Simulation summary

ordered In<sub>0.5</sub>Al<sub>0.5</sub>P [P-4m2], Al<sub>i</sub> migration, ion charge: 3, path: the easiest | HSE06 on a learned potential's paths | migration barrier: 1.67 eV
Si<sub>3</sub>N<sub>4</sub>, Sn<sub>i</sub> migration, β-phase, +2 charge state | RPA+ on r2SCAN's orbitals (remark: this method missed its lab check) | migration barrier (along [0 0 1]): 0.08 eV